Calculated properties

MS-PBEl gives the (100) surface of Ba2CaB2S6 [C2/m] (5.0 Å film) an IP of 4.2 eV. BLYP predicts that the (100) surface of Ir2Sn3 [C2/c] (9.9 Å film) has a mean density of states in a window of roughly ±0.2 eV centred on E<sub>F</sub> of 0.483 states/eV per atom. HSE06 gives a RbLiPdF<sub>6</sub>(11-20) slab [P312, No. 149] (7.9 Å film) a mean nearest-neighbour distance of 1.928 Å, a separation of the film's two opposite outermost atomic planes of 7.480 Å and a shortest interatomic distance of 1.679 Å. r2SCAN gives the point defect B<sub>i</sub><sup>×</sup> in YCo<sub>3</sub>Cu<sub>2</sub> [P6/mmm, No. 191] (36-atom cell) a mean density of states in a window of roughly ±0.4 eV centred on E<sub>F</sub> of 0.609 states/eV per atom, a spin polarization near E<sub>F</sub> of -38.83 %, a total spin moment m<sub>s</sub> of the cell of 24.42 μB and a highest spin magnetic moment among all atomic sites of 1.786 μB. HISS gives a TiSnS<sub>4</sub>(001) slab [P2<sub>1</sub>/c, No. 14] (12.2 Å film) an IP of 6.2 eV. PBEsol predicts that the point defect In<sub>Ti</sub><sup>×</sup> in TiV<sub>3</sub>In<sub>2</sub>C<sub>2</sub> [P3m1, No. 156] (32-atom cell, from the pure elements) has a formation enthalpy of 3.9 eV. WC gives the point defect Li<sub>Cd</sub> in CdHg<sub>2</sub>STe<sub>2</sub> [Cm, No. 8] (1 in 6) (remark: doubtful: it includes the strain energy of another functional's geometry) an energy of substitution of -0.5 eV. MACE-MPA-0 (machine-learned potential) gives Mg<sub>3</sub>IrGa<sub>3</sub>Ge<sub>2</sub> [P-62m, No. 189] an elastic stiffness c44 of 32.10 GPa, a ν (Hill average) of 0.350, a longitudinal wave velocity of the polycrystalline aggregate of 3.976 km s⁻¹, a polycrystalline shear wave velocity of 1.911 km s⁻¹ and a θ<sub>D</sub>^el of 243.5 K. PBEsol gives LiCu2SbS4 [Pc] a Cu–neighbour distance averaged over the 4 closest atoms of 2.270 Å and a Li–neighbour distance averaged over the 4 closest atoms of 2.404 Å. SOGGA predicts that the point defect Br<sub>i</sub><sup>×</sup> in Cs<sub>2</sub>SnHgBr<sub>6</sub> [R-3, No. 148] (30-atom cell, from the pure elements) (remark: doubtful: it includes the strain energy of another functional's geometry) has a formation enthalpy of -0.1 eV. r2SCAN predicts that the point defect Te<sub>Br</sub> in NaIBr<sub>2</sub> [P6<sub>3</sub>/mmc, No. 194] (1 in 16) has a lattice constant a of 4.560 Å, a cell parameter along the c axis of 16.79 Å, an average of the 4 shortest interatomic distances from the doping site of 3.060 Å and a volumetric strain based on volume per atom of 1.094 %. HISS predicts that a sodium peroxide(010) slab [Immm, No. 71] (4.8 Å film) has a theoretical minimum direct band gap of 3.833 eV. HSE06 predicts that a BaZnInGa<sub>2</sub>(100) slab [Imm2, No. 44] (11.3 Å film) (remark: doubtful: it includes the strain energy of another functional's geometry) has a surface formation energy of 0.7 J/m2. r2SCAN gives the point defect As<sub>Nb</sub> in Nb<sub>3</sub>Se<sub>4</sub> [P6<sub>3</sub>/m, No. 176] (1 in 12) a lattice constant a of 10.18 Å, a cell parameter along the c axis of 3.478 Å, an average of the 8 shortest interatomic distances from the doping site of 2.846 Å and a volumetric strain based on volume per atom of 1.002 %. PBEsol+DMFT gives a Heusler MnRu<sub>2</sub>Ga(110) slab (8.4 Å film) (remark: not the ground state) a highest long-lived on-site d-electron moment in the paramagnetic (PM) phase of 3.602 μB and a largest unscreened (instantaneous) d-shell local moment of 3.768 μB. SevenNet-l3i5 (machine-learned potential) predicts that AuCu3-type YbTl<sub>3</sub> has a mean atomic volume of 29 Å³ per atom. r2SCAN predicts that Ta substituting for W in Rb3NaW2O8 [P-3m1] (1 in 6) has a total spin moment m<sub>s</sub> of the cell of 1 μB and a highest spin magnetic moment among all atomic sites of 0.389 μB. r2SCAN gives a Zr<sub>2</sub>Co<sub>2</sub>Sn(110) slab [Cmmm, No. 65] (14.9 Å film) an E<sub>vac</sub> − E<sub>F</sub> of 3.5 eV. HISS predicts that a Ti<sub>3</sub>Cu<sub>4</sub>Si<sub>2</sub>(10-10) slab [P-62m, No. 189] (20.9 Å film) has a theoretical band-gap energy of 0.0 eV. r2SCAN+D3(BJ)-ATM predicts that a Zr<sub>2</sub>Ti<sub>3</sub>Ge<sub>4</sub>(010) slab [P2<sub>1</sub>/c, No. 14] (13.8 Å film) has an E<sub>vac</sub> − E<sub>F</sub> of 3.3 eV. PBEsol gives the point defect Pd<sub>Ni</sub> in HfCoNiIn [F-43m, No. 216] (1 in 8) a mean density of states in a window of roughly ±0.4 eV centred on E<sub>F</sub> of 0.800 states/eV per atom, a spin polarization near E<sub>F</sub> of -5.95 %, a total spin moment m<sub>s</sub> of the cell of 2.828 μB and a highest spin magnetic moment among all atomic sites of 0.429 μB. r2SCAN+SOC gives a neutral S vacancy in PdGeS [Pca21] (24-atom cell, from the pure elements) (remark: doubtful: it includes the strain energy of another functional's geometry) a formation enthalpy of 2.4 eV. PBEsol gives Ca<sub>3</sub>PdCu [P2<sub>1</sub>/m, No. 11] a formation energy per atom of -0.3 eV atom⁻¹. WC gives an ordered Sr<sub>0.2</sub>Ca<sub>0.8</sub>S(100) slab [C2/m, No. 12] (11.6 Å film) (remark: doubtful: it includes the strain energy of another functional's geometry) a surface formation energy of 1.3 J/m2.